Computed values

| Crystal | Symmetry | Case | Theory | Remark | Result |
|---|---|---|---|---|---|
| MgRh₂In intermetallic | #225 | - | GGA-PBEsol | - | ρ(300 K) 3.9 μΩ·cm |
| MgCd3S2Se2 | R3m | - | GGA-PBEsol | - | CBM effective mass 0.11 m₀ |
| ordered Ge₀.₂₅Si₀.₇₅ | #148 | +1% strain along the [0001] axis, no transverse cell relaxation | r2SCAN meta-GGA | - | electronic density of states near the Fermi level (within about 0.2 eV) 0.061 states/eV per atom; E_strained − E_unstrained 0.956 meV per atom; uniaxial stress (+ tensile, − compressive) 1.740 GPa |
| cesium sodium iodide CsNa₂I₃ | #164 | - | DFT-LDA | - | orientationally averaged effective hole mass (harmonic average) 0.720 m₀; Voigt–Reuss–Hill shear modulus 8.73 GPa; Young's modulus (Voigt–Reuss–Hill average) 22.90 GPa; single-crystal elastic constant C11 28.32 GPa; single-crystal elastic constant C12 12.10 GPa |
| ordered SnS₀.₃₇₅Se₀.₁₂₅Te₀.₅ | #166 | - | r2SCAN meta-GGA | - | cell volume per atom 28.5 Å³/atom |
| CaIn₂Ga₂ intermetallic | #164 | - | GGA-PBEsol | - | cell volume per atom 24.6 Å³/atom |
| barium lanthanum niobium oxide Ba₂LaNbO₆ | #87 | - | HSE06 hybrid DFT | - | formation energy from the elements -3.18 eV atom⁻¹ |
| Mo₃TiC₂P₂ | #156 | - | optPBE-vdW | - | electronic density of states near the Fermi level (within about 0.2 eV) 0.534 states/eV per atom |
| Mg3HgS2Te2 | P3m1 | - | PET-OMat-S (machine-learned potential) | - | Voigt–Reuss–Hill shear modulus 13.98 GPa; Young's modulus (Voigt–Reuss–Hill average) 37.57 GPa; single-crystal elastic constant C11 61.18 GPa; single-crystal elastic constant C12 33.42 GPa; single-crystal elastic constant C13 27.56 GPa; single-crystal elastic constant C33 62.08 GPa |
| ZnSrAsH | #156 | - | GGA-PBEsol | without LO-TO splitting | highest phonon wavenumber at q = 0 (without LO–TO splitting) 1188 1/cm |
| iron chromium tin oxide FeCr₂SnO₆ | #146 | - | r2SCAN meta-GGA | - | lowest zone-center optical phonon frequency (negative if imaginary) -475.7 1/cm |
| barium hafnium tantalum oxide Ba₂HfTaO₆ | #225 | - | TPSS | - | calculated E_gap 0.00 eV |